When Tl on Si's site in diamond cubic Si (Fd-3m) (charge 0, spin 1/2, about C3v symmetry, nucleus: Si with 4 Si at 2.35 to 2.36 Å, 6.14 Å from the atom with the most spin, mean of 3 alike) is calculated with DD-PBE0 on HSE06 geometries (remark: probably depends on the cell's size), the net spin within the atom's Voronoi cell is 0.021 electrons.